First-principles data

Crystal, Space group, Method, Line separation of the ⁵⁷Fe quadrupole doublet [mm/s]
Cs4FeWO8, P21/m, DFT-r2SCAN, 0.07